Calculated properties

GaY2BN4 (space group P3m1) / PET-OMat-S (machine-learned potential) (remark: without LO-TO splitting) / highest zone-center phonon: 1225 cm⁻¹
Sc3Ga2AlN6 (space group C2/m) / PET-MAD-S 1.6 (machine-learned potential) (remark: without LO-TO splitting) / highest zone-center phonon: 741 cm⁻¹
Sn2GeSiO8 (space group Pmmm) / MACE-MPA-0 (machine-learned potential) (remark: without LO-TO splitting) / highest zone-center phonon: 834 cm⁻¹
Pb3Si5 (space group Amm2) / PBEsol (remark: without LO-TO splitting) / highest zone-center phonon: 450 cm⁻¹